{"formula": "Sn₅SeS₄", "sg": "C2/m, No. 12", "xc": "r2SCAN with spin–orbit coupling", "remark": "The undoped crystal's own electrons and holes change the coefficient by 10 μV/K or more up to 10¹⁹ per cm³ at 300 K, up to 10²⁰ at 600 K and up to 10²⁰ at 900 K, and the second set's often at heavier doping and lower temperature too. Those values, of which some even have their sign reversed, hang on the gap, and on giving electrons and holes the same relaxation time. r2SCAN usually makes a gap too narrow. HSE06 gives these bands a gap of 0.13 eV", "thermopower S at 600 K (undoped, direction of second-highest electrical conductivity) [μV/K]": -30, "thermopower S at 900 K (undoped, direction of second-highest electrical conductivity) [μV/K]": -15, "intrinsic thermopower along the third most conductive direction at 900 K [μV/K]": -20}